Computed values

Task: estimate the optB86b-vdW result for Ru7Rh2Ni [P3m1, No. 156] (remark: doubtful: it includes the strain energy of another functional's geometry).
Answer: formation energy per atom 0.02 eV atom⁻¹

Q: What does r²SCAN give for Hf2Te [C2/m, No. 12] ((001)-plane biaxial strain: +1%)?
A: The density of states within about 0.4 eV of the Fermi energy is 0.664 states/eV per atom, the energy difference ΔE with respect to the unstrained lattice is 2.393 meV per atom and the mean in-plane stress σ∥ (positive = tensile) is 1.595 GPa.

Task: estimate the GW (G0W0@HSE06) result for CdH12TeO9 [R3, No. 146] (in the MgH12TeO9 lattice).
Answer: calculated electronic band gap 6.91 eV

Q: What does HISS give for CaRuPb2O6 [R-3, No. 148] (ordered R-3 structure with 50% unlike-atom pairs)?
A: The largest on-site spin moment is 1.884 Bohr magnetons.

Q: What does PBEsol give for FePdNi [Cmcm, No. 63]?
A: The cell volume per atom is 12.2 Å³ per atom.

Q: What does MACE-MPA-0 (machine-learned potential) give for YSc2ZnN [P4/mmm, No. 123]?
A: The formation energy per atom is -0.92 eV atom⁻¹.

Q: What does r²SCAN give for Mg3Y2Co2 [Cmmm, No. 65] (applied [100]–[010] shear of +3.6%)?
A: The mean nearest-neighbour (NN) spacing is 2.714 Å, the shortest Co–neighbor distance in the first coordination shell is 2.205 Å and the maximum first-shell Co–neighbour separation r_max is 2.238 Å.

Task: estimate the r²SCAN result for MoCo5 [Cmmm, No. 65] ((100)-plane biaxial strain: -3%).
Answer: magnetization M 1.05 μ_B/atom

Task: estimate the r2SCAN+rVV10 result for SnClI [Pnma, No. 62] (-0.5% axial strain in the [010] direction).
Answer: calculated lowest direct band-gap energy E_dir 2.747 eV

Measurements on unstrained BiFeO3 (R3c) find an ordered moment of 3.75 μB (for Fe).
Task: estimate the mTASK result for rhombohedral BiFeO3 [R3c, No. 161] ((11-20)-plane biaxial strain: +1%).
Answer: largest on-site spin moment 4.181 Bohr magnetons

Q: What does r²SCAN give for ScMnSn [Pnma, No. 62]?
A: The magnetization M is 0.00 μ_B/atom.

Task: estimate the OFR2 result for Zr6O2N [P-31m, No. 162].
Answer: cell volume per atom 16.0 Å³ per atom